{"formula": "Y2Ru2Si2C", "sg": "C2/m, No. 12", "xc": "DFT-r2SCAN", "compression modulus [GPa]": 138}
{"formula": "MgNiCuZn", "sg": "F-43m", "xc": "DFT-r2SCAN", "plasma energy [eV]": 7.66, "vF,rms [×10⁵ m/s]": 8.61, "ρ·λ [×10⁻¹⁶ Ω m²]": 7.31}
{"formula": "Sr3Al2ZrO8", "sg": "P-3m1, No. 164", "xc": "DFT-r2SCAN", "hole eff. mass (ab plane) [m_e]": 4.9, "hole effective mass along the c axis [m_e]": 12}
{"formula": "IrBr2F2", "sg": "Cmmm, No. 65", "xc": "r²SCAN+rVV10", "first-neighbor distance r(Ir–F) [angstrom]": 1.94, "first-neighbor distance r(Ir–Br) [angstrom]": 2.45}
{"formula": "NaPd3Sn2", "sg": "P6mm, No. 183", "xc": "DFT-r2SCAN", "PDOS(EF) of palladium 4d orbitals per eV per atom of Pd": 0.46, "PDOS(EF) of tin 5s orbitals per eV per atom of Sn": 0.049, "PDOS(EF) of tin 5p orbitals per eV per atom of Sn": 0.65}
{"formula": "Zr20Sn13", "sg": "P2/m, No. 10", "xc": "DFT-r2SCAN", "N(EF) [per eV per atom]": 0.53}
{"formula": "NiSn2F6", "sg": "P-3, No. 147", "xc": "r²SCAN+U+rVV10", "Ni-projected spin moment magnitude from a calculation with spin-orbit coupling [μ_B]": 1.75}
{"formula": "Ca5TiSn4(BO3)10", "sg": "P-1", "xc": "DFT-r2SCAN", "elastic constant C24 [GPa]": 30.5, "elastic constant C25 [GPa]": -8.3, "elastic constant C26 [GPa]": -7.5, "elastic constant C34 [GPa]": 38.2, "elastic constant C35 [GPa]": 14.3, "elastic constant C36 [GPa]": -4.3}
{"formula": "GeP", "sg": "P-3m1, No. 164", "xc": "r²SCAN+rVV10", "Ge 4s orbital occupancy per atom": 1.5, "Ge 4s-band center vs. EF (occupied states) [eV]": -8.57, "Ge 4p orbital occupancy per atom": 2.4, "Ge 4p-band center vs. EF (occupied states) [eV]": -4.94, "P 3p orbital occupancy per atom": 3.5, "P 3p-band center vs. EF (occupied states) [eV]": -5.05}
{"formula": "Ti2N2BrCl", "sg": "Pmm2", "xc": "r²SCAN+rVV10", "main component Vzz of the EFG tensor at Br [×10²¹ V/m²]": -13.0, "asymmetry parameter η of the Br EFG tensor": 0.05, "magnitude of CQ(Br) [MHz]": 97.4, "highest-frequency Br NQR line [MHz]": 48.7, "main component Vzz of the EFG tensor at Cl [×10²¹ V/m²]": -5.82, "asymmetry parameter η of the Cl EFG tensor": 0.48}
{"formula": "C6H12N4OS", "sg": "P-1, No. 2", "xc": "r²SCAN+rVV10", "hole effective mass mh* at 17° to the [10−1] axis [m_e]": 4.4, "hole effective mass at 22° from the normal to the ac plane [m_e]": 7.3, "hole effective mass mh* at 18° to the [111] axis [m_e]": 14}
{"formula": "NbAgAu4", "sg": "P4/mmm, No. 123", "xc": "DFT-r2SCAN", "first-neighbor distance r(Nb–Au) [angstrom]": 2.87, "first-neighbor distance r(Ag–Au) [angstrom]": 2.90}
{"formula": "AgMo6Se8", "sg": "R-3, No. 148", "xc": "DFT-r2SCAN", "worst-axis resistivity scaling figure of merit ρ0 × λ [×10⁻¹⁶ Ω m²]": 40.3}
{"formula": "Tl2CeInCl6", "sg": "P21/c", "xc": "r²SCAN+U", "magnetization [T]": 0.035}
{"formula": "KAuTe3", "sg": "C2/c, No. 15", "xc": "r²SCAN+rVV10 shifted to the HSE06 gap", "computed optical absorption onset relative to Eg [eV]": 0.18, "absorption threshold for vertical transitions at α = 10 μm⁻¹ [eV]": 1.46, "theoretical maximum power conversion efficiency of a 0.5 μm thick solar cell from direct absorption [%]": 27.3}
{"formula": "Sc3FeRu2", "sg": "P4/mmm, No. 123", "xc": "r²SCAN with spin–orbit coupling", "orbital contribution to the Fe magnetic moment with spins oriented along the c axis [μ_B]": 0.048, "orbital contribution to the Ru magnetic moment with spins oriented along the c axis [μ_B]": 0.005, "Fe orbital moment for magnetization along the a axis [μ_B]": 0.064, "Ru orbital moment for magnetization along the a axis [μ_B]": 0.008}
{"formula": "La2Ru2Zn3", "sg": "C2/m, No. 12", "xc": "DFT-r2SCAN", "atomic volume [A^3/atom]": 20}
{"formula": "Sc6Rh2O", "sg": "P2_1/c, No. 14", "xc": "DFT-r2SCAN", "PDOS(EF) of scandium 3d orbitals per eV per atom of Sc": 0.82, "PDOS(EF) of rhodium 4d orbitals per eV per atom of Rh": 0.27, "PDOS(EF) of oxygen 2p orbitals per eV per atom of O": 0.021}
{"formula": "Zn3SnF8", "sg": "Cm, No. 8", "xc": "DFT-r2SCAN", "mean Bader atomic volume of zinc [Å^3]": 9.9, "mean Bader atomic volume of tin [Å^3]": 25.0, "mean Bader atomic volume of fluorine [Å^3]": 15.7}
{"formula": "KBeGaCl4", "sg": "P2_1/m, No. 11", "xc": "r²SCAN+rVV10", "VB1–VB2 splitting [eV]": 0.00}
{"formula": "Y3Mg3PdAu2", "sg": "P-62m, No. 189", "xc": "DFT-r2SCAN", "average QTAIM charge of Y [e]": 1.64, "average QTAIM charge of Mg [e]": 1.36, "average QTAIM charge of Pd [e]": -3.42, "average QTAIM charge of Au [e]": -2.79}
{"formula": "Zr2FePt3Si4", "sg": "P-4m2, No. 115", "xc": "DFT-r2SCAN", "magnetization [T]": 0.044, "electron spin polarisation at εF [%]": -4}
{"formula": "K2SiCl6", "sg": "Fm-3m, No. 225", "xc": "r²SCAN+rVV10 shifted to the HSE06 gap", "absorption threshold for vertical transitions at α = 10 μm⁻¹ [eV]": 8.03, "direct absorption coefficient at 589 nm [per μm]": 0.00, "theoretical maximum power conversion efficiency of a 0.5 μm thick solar cell from direct absorption [%]": 0.0}
{"formula": "Mg2Rh5ZnSi2", "sg": "P4/mbm", "xc": "DFT-r2SCAN", "worst-axis resistivity scaling figure of merit ρ0 × λ [×10⁻¹⁶ Ω m²]": 50.9}